DFT results

SOGGA run on Ga5In2P3Sb4 [P1, triclinic], Ga-site Mg (site 3 of 5), 1 out of 15 (remark: doubtful: it includes the strain energy of another functional's geometry) finished: substitution energy = 0.52 eV
GGA-PBEsol run on Ni3MnS4 [P-43m, cubic], S-site N, 1 out of 16 finished: substitution energy = 1.61 eV
BEEF-vdW run on Zr3NbC4 [Cmmm], Mn substituting for Zr (site 1 of 2), 1 in 12 (remark: doubtful: it includes the strain energy of another functional's geometry) finished: substitution energy = 3.88 eV
LDA run on Ir3MoO8 [R-3, rhombohedral], O-site Cl (next to 3 Ir), 1 out of 16 (remark: doubtful: it includes the strain energy of another functional's geometry) finished: substitution energy = 3.06 eV
r²SCAN run on scheelite-type YVO4 [I41/a], Li substituting for V, 1 in 8 finished: substitution energy = 10.46 eV
BEEF-vdW run on massicot (plumbous oxide), Pb-site Hf, 1 out of 16 (remark: doubtful: it includes the strain energy of another functional's geometry) finished: substitution energy = -2.58 eV
r²SCAN run on HgBa2 [I4/mmm, tetragonal], Hg-site Au, 1 out of 9 finished: substitution energy = -0.25 eV
HSE06 run on Ta2Ni3Zn [P63/mmc], Mo substituting for Ta, 1 in 12 (remark: doubtful: the cells may differ in a second way, such as a distortion that only some of them made, so their differences needn't come from the stated change) finished: substitution energy = 0.01 eV
GGA-PBEsol run on thallous molybdate [C2, monoclinic], Mo-site vanadium, 1 out of 4 finished: substitution energy = 0.40 eV
GGA-PBEsol run on ordered HgGeP1.5As0.5 [C2, monoclinic], P-site N (site 2 of 2), 1 out of 12 finished: substitution energy = 1.28 eV
GGA-PBEsol run on Ta2Ti [I4/mmm, tetragonal], Ta-site Hf, 1 out of 18 finished: substitution energy = 0.17 eV
GGA-PBEsol run on zincblende zinc telluride, Zn-site Rh, 1 out of 16 (remark: doubtful) finished: substitution energy = 2.04 eV